First-principles data

Calculations on the (10-10) surface of hexagonal AlIn2As3 (space group P63mc) (10.9 Å thick film) with GGA-PBEsol yield an electron affinity (EA) of 4.14 eV. With HSE12, we obtain for the (11-20) surface of Tl2MnSnCl6 (space group R-3) (14.8 Å film) (remark: not the ground state) an electron affinity (EA) of 2.89 eV.